DFT results

vdW-DF2 predicts that atomic N adsorbed on Mo(110), with half a layer of O in threefold hollows (2×1) (coverage 0.89 per nm²) has a min. d(N–Mo), adsorbate N to surface Mo of 1.99 Å.